1. crystalline Mo3TaN4 on amorphous ZrO2 with 7 O/nm² between them: r2SCAN meta-GGA (remark: a learned potential made the glass) work function of the parted electrode 6.433 eV
2. amorphous Al$_2$O$_3$/largely disordered LaTc interface, with 4.5 interfacial O atoms per nm²: r2SCAN meta-GGA (remark: a learned potential made the glass) work function of the parted electrode 2.816 eV
3. amorphous ZrO$_2$/crystalline Ti$_3$Ru interface: r2SCAN meta-GGA (remark: a learned potential made the glass) work function of the parted electrode 3.911 eV, unrelaxed work of separation 4.777 J/m²
4. amorphous ZrO$_2$/crystalline RuTc interface, with 2 interfacial O atoms per nm²: r2SCAN meta-GGA (remark: a learned potential made the glass) work function of the parted electrode 5.109 eV, unrelaxed work of separation 1.639 J/m²
5. amorphous HfO$_2$/crystalline HfW interface, with 2 interfacial O atoms per nm²: r2SCAN meta-GGA (remark: a learned potential made the glass) work function of the parted electrode 4.377 eV, unrelaxed work of separation 3.498 J/m²
6. amorphous HfO$_2$/crystalline Rh$_3$Hf interface, with 2 interfacial O atoms per nm²: r2SCAN meta-GGA (remark: a learned potential made the glass) work function of the parted electrode 4.964 eV, unrelaxed work of separation 3.479 J/m²
7. amorphous HfO$_2$/largely disordered NiZr interface, with 2 interfacial O atoms per nm²: r2SCAN meta-GGA (remark: a learned potential made the glass) work function of the parted electrode 3.922 eV, unrelaxed work of separation 3.989 J/m²
8. RuW on amorphous HfO2: r2SCAN meta-GGA (remark: a learned potential made the glass) work function of the parted electrode 4.330 eV, unrelaxed work of separation 2.352 J/m²
9. Tl3Ta on amorphous HfO2: r2SCAN meta-GGA (remark: a learned potential made the glass) work function of the parted electrode 3.659 eV, unrelaxed work of separation 0.700 J/m²
10. amorphous Al$_2$O$_3$/crystalline NbRu interface, with 4.5 interfacial O atoms per nm²: r2SCAN meta-GGA (remark: a learned potential made the glass) work function of the parted electrode 4.605 eV, unrelaxed work of separation 2.150 J/m²
11. largely disordered MgZn on amorphous Al2O3: r2SCAN meta-GGA (remark: a learned potential made the glass) work function of the parted electrode 3.587 eV, unrelaxed work of separation 2.099 J/m²
12. amorphous HfO$_2$/largely disordered Ba$_3$Re interface, with 7 interfacial O atoms per nm²: r2SCAN meta-GGA (remark: a learned potential made the glass) work function of the parted electrode 2.553 eV
13. largely disordered LaRu on amorphous Al2O3 with 2 O/nm² between them: r2SCAN meta-GGA (remark: a learned potential made the glass) work function of the parted electrode 2.765 eV, unrelaxed work of separation 3.163 J/m²
14. amorphous Al$_2$O$_3$/crystalline NbYN$_2$ interface, with 7 interfacial O atoms per nm²: r2SCAN meta-GGA (remark: a learned potential made the glass) work function of the parted electrode 3.819 eV
15. amorphous ZrO$_2$/largely disordered PdTi interface, with 7 interfacial O atoms per nm²: r2SCAN meta-GGA (remark: a learned potential made the glass) work function of the parted electrode 4.584 eV
16. amorphous HfO$_2$/NiPt interface: r2SCAN meta-GGA (remark: a learned potential made the glass) work function of the parted electrode 4.743 eV, unrelaxed work of separation 1.845 J/m²